Simulation summary

Within py-sc-fermi, BeTe (space group F-43m) (density: 18, kelvin: 300, masses: electron 1.07 hole 1.39) is found to have a log10 of the free hole concentration in cm⁻³ at 300 K of 17.7.